First-principles data

ωB97X-D3(BJ) run on gaseous BMe3(NCMe)⁺, doublet, cation of: (acetonitrile)trimethylboron finished: maximum C–B–N valence angle = 112 °